Simulation summary

[rev-vdW-DF2] the reaction SiHN(CH3)2* → N(CH3)2* + SiH* on Si-terminated C54-TiSi2(111) (remark: this method missed its lab check): activation barrier from the adsorbed reactant = 0.58 eV
[r2SCAN+rVV10//rev-vdW-DF2] the reaction Ru(PF3)* → Ru* + PF3* on Ru(0001) precovered with 5.9 P per nm², 1.02 nm² cell (remark: the same calculation in rev-vdW-DF2 missed its lab check on clean surfaces' barriers; the surface itself rearranges; the barrier may be too low, as DFT didn't follow the whole path): activation barrier from the adsorbed reactant = 1.68 eV
[optB88-vdW//rev-vdW-DF2] reaction C2* → 2 C* on N-terminated ε-TaN(10-11) (remark: the same calculation in rev-vdW-DF2 missed its lab check; a much lower path may exist): activation barrier from the adsorbed reactant = 3.32 eV
[r2SCAN+rVV10//rev-vdW-DF2] elementary step CHCHCCHCH* + * → CHCHCCHC* + H* on Ni(111) (remark: the same calculation in rev-vdW-DF2 missed its lab check): activation barrier from the adsorbed reactant = 0.75 eV
[rev-vdW-DF2] reaction RhO(Cp)* → Rh(Cp)* + O* on Rh(211) (remark: this method missed its lab check; a bond is so stretched that an adsorbate may be little more than its pieces; the barrier may be far too high, as the path may not begin at the reactant's lowest pose): activation barrier from the adsorbed reactant = 0.56 eV
[RPBE//rev-vdW-DF2] reaction Hf(N(CH3)2)(NH)* → Hf(N(CH3)2)N* + H* on Hf/N-terminated HfN(100) (remark: the program warned about an electronic state; the barrier may be too low, as DFT didn't follow the whole path): activation barrier from the adsorbed reactant = 1.23 eV
[rev-vdW-DF2] fragmentation of adsorbed SiFN(CH3)2 into N(CH3)2 and SiF adspecies on Si-terminated TaSi2(10-12) (remark: this method missed its lab check): activation barrier from the adsorbed reactant = 0.38 eV
[RPBE//rev-vdW-DF2] O transfer from adsorbed CO2 to the Ni/Si-terminated NiSi(010) surface (unit cell with b < a < c) to give CO* and O*: activation barrier from the adsorbed reactant = 0.60 eV, energy of the transition state relative to the gas-phase reactant = 0.21 eV
[r2SCAN+rVV10//rev-vdW-DF2] dissociation of adsorbed Sc(C2H5)I2 into adsorbed Sc(C2H4)I2 and H on the Al/Sc-terminated Al3Sc(111) surface (remark: the same calculation in rev-vdW-DF2 missed its lab check; the barrier may be too low, as DFT didn't follow the whole path): activation barrier from the adsorbed reactant = 0.84 eV
[r2SCAN+rVV10//rev-vdW-DF2] surface reaction Ti(NH2)I3(ads) → Ti(HI)(NH)I2(ads) on TiN(100) with N/Ti termination (remark: the same calculation in rev-vdW-DF2 missed its lab check): activation barrier from the adsorbed reactant = 2.65 eV
[rev-vdW-DF2] HCOOH* dissociation into HCO* and OH* on Ir(211) (remark: this method missed its lab check): activation barrier from the adsorbed reactant = 0.48 eV, energy of the transition state relative to the gas-phase reactant = -0.63 eV
[r2SCAN+rVV10//rev-vdW-DF2] dissociation of adsorbed PF2 into adsorbed PF and F on the Al/Co-terminated CoAl(110) surface (remark: the same calculation in rev-vdW-DF2 missed its lab check; the slab's lower magnetic state isn't used): activation barrier from the adsorbed reactant = 0.30 eV
[rev-vdW-DF2] SiH2F2(ads) → SiH2F(ads) + F(ads) on Ni-terminated δ-Ni2Si(100) (axes b < a < c) (remark: this method missed its lab check; it probably has a faster way to split): activation barrier from the adsorbed reactant = 0.96 eV, energy of the transition state relative to the gas-phase reactant = -0.81 eV
[r2SCAN+rVV10//rev-vdW-DF2] MoO(NH2)Cl2* → MoO(NH2)Cl* + Cl* on the Mo/N-terminated β-Mo2N(001) surface (remark: the same calculation in rev-vdW-DF2 missed its lab check; the program warned about an electronic state): activation barrier from the adsorbed reactant = 0.57 eV
[optB88-vdW//rev-vdW-DF2] reaction Ru(cyclo[CCHCHCHCHCH])* → Ru* + cyclo[CCHCHCHCHCH]* on Ru/Si-terminated CsCl-type RuSi(110) (remark: the same calculation in rev-vdW-DF2 missed its lab check): activation barrier from the adsorbed reactant = 1.05 eV
[RPBE//rev-vdW-DF2] the reaction Al(CH3)2* → Al(CH3)* + CH3* on Al/Ni-terminated NiAl(110): activation barrier from the adsorbed reactant = 0.56 eV
[RPBE//rev-vdW-DF2] dissociation of adsorbed cyclo[C(CH2CH3)CH2CH2CH2CHCH] into cyclo[C(CH2CH3)CH2CH2CHCHCH]* and H* on Mo(110): activation barrier from the adsorbed reactant = 0.29 eV
[r2SCAN+rVV10//rev-vdW-DF2] elementary step BHCl2* + * → BHCl* + Cl* on W(110) (remark: the same calculation in rev-vdW-DF2 missed its lab check): activation barrier from the adsorbed reactant = 0.06 eV, energy of the transition state relative to the gas-phase reactant = -2.73 eV
[r2SCAN+rVV10//rev-vdW-DF2] reaction Al(C2H5)2(hfac)* → Al(C2H5)2* + hfac* on Al-terminated θ-CuAl2(001), hfac: hexafluoroacetylacetonate (remark: the same calculation in rev-vdW-DF2 missed its lab check; the barrier may be too low, as DFT didn't follow the whole path; DFT didn't follow the whole path): activation barrier from the adsorbed reactant = 1.24 eV, energy of the transition state relative to the gas-phase reactant = -1.42 eV
[r2SCAN+rVV10//rev-vdW-DF2] elementary step OC(O)CFO* + * → OC(O)CO* + F* on Cu(111) (remark: the same calculation in rev-vdW-DF2 missed its lab check): activation barrier from the adsorbed reactant = 0.92 eV
[optB88-vdW//rev-vdW-DF2] reaction SiCl2CH2CHCH2* → CH2CHCH2* + SiCl2* on Si-terminated IrSi(011) (axes b < a < c) (remark: the same calculation in rev-vdW-DF2 missed its lab check): activation barrier from the adsorbed reactant = 0.71 eV
[rev-vdW-DF2] the reaction CHNH2* → CHNH* + H* on Co/Si-terminated CoSi2(110) (remark: this method missed its lab check): activation barrier from the adsorbed reactant = 0.92 eV
[r2SCAN+rVV10//rev-vdW-DF2] surface reaction CH3CH2CH3_ads → CH3CHCH3_ads + H_ads on tetragonal MoSi2(110) terminated by both Mo and Si atoms (remark: the same calculation in rev-vdW-DF2 missed its lab check): activation barrier from the adsorbed reactant = 1.07 eV, energy of the transition state relative to the gas-phase reactant = 0.55 eV
[optB88-vdW//rev-vdW-DF2] the reaction Ti(N(CH3)2)2(C2H5)Cl* → Ti(N(CH3)2)2(C2H4)Cl* + H* on Al-terminated Al3Ti(110) (remark: the same calculation in rev-vdW-DF2 missed its lab check; further bonds break past the saddle): activation barrier from the adsorbed reactant = 0.52 eV
[optB88-vdW//rev-vdW-DF2] *CH3C(O)CHC(CH2)O → *CH3C(O)CHCCH2 + *O on NiSi2(111) (Si-terminated) (remark: the same calculation in rev-vdW-DF2 missed its lab check; the surface itself rearranges): activation barrier from the adsorbed reactant = 0.57 eV
[RPBE//rev-vdW-DF2] AlF2* → AlF* + F* step on the Al-terminated γ-TiAl(110) slab: activation barrier from the adsorbed reactant = 0.58 eV
[RPBE//rev-vdW-DF2] reaction Zr(N(CH3)2)(Cp)* → Zr(N(CH3)2)* + (Cp)* on Si-terminated ZrSi2(021) (axes c < a < b) (remark: the barrier may be too low, as DFT didn't follow the whole path; a much lower path may exist): activation barrier from the adsorbed reactant = 1.35 eV
[RPBE//rev-vdW-DF2] CH3N(ads) → CH3(ads) + N(ads) on TiSi(210) (Si termination, b < c < a setting): activation barrier from the adsorbed reactant = 1.75 eV
[RPBE//rev-vdW-DF2] reaction Ru(EtCp)2* → Ru(cyclo[C(CHCH3)CHCHCHCH])(EtCp)* + H* on Al-terminated RuAl(100) (remark: the reactant is unbound in this method, so this means little): activation barrier from the adsorbed reactant = 1.53 eV
[RPBE//rev-vdW-DF2] CH(a) → C(a) + H(a) step on an Al3Ta(110) slab with Al termination: activation barrier from the adsorbed reactant = 1.89 eV
[rev-vdW-DF2] elementary step *Al(N(CH3)2)(acac) → *Al(N(CH3)2) + *acac on the Al/Ir termination of IrAl(110), acac: acetylacetonate (remark: this method missed its lab check; the saddle has no imaginary mode on a rigid slab; the surface itself rearranges; a much lower path may exist; DFT didn't follow the whole path): activation barrier from the adsorbed reactant = 1.64 eV
[rev-vdW-DF2] CH3CHNCH3(ads) → CH3CNCH3(ads) + H(ads) on Si-terminated RhSi(011) (MnP type, axes b < a < c) (remark: this method missed its lab check): activation barrier from the adsorbed reactant = 0.73 eV, energy of the transition state relative to the gas-phase reactant = -0.85 eV